{"formula": "CuGaAl", "sg": "P4/nmm", "case": "(100) surface, 4.1 Å film", "xc": "BEEF-vdW", "remark": "doubtful", "DOS near EF (about ±0.2 eV) [states/eV per atom]": 0.394}
{"formula": "Zn₆AuIr₅", "sg": "Immm", "case": "neutral gold-on-iridium antisite defect (site 1 of 3), 24-atom supercell", "xc": "HSE06", "DOS near EF (about ±0.4 eV) [states/eV per atom]": 0.235}